DFT results

- MgZnAl2O5 [P3m1], (01-12) surface: r2SCAN meta-GGA (remark: may be polar) surface energy 1.27 J/m²
- TlIn2F7 [Immm]: r2SCAN+rVV10 shear modulus G 32 GPa, Young's modulus E 83 GPa
- CoV2O4 spinel: r2SCAN meta-GGA volume 10.4 Å³ per atom
- Ba5Pt2Ga2O5 [P4/nmm]: r2SCAN meta-GGA bulk modulus B0 89 GPa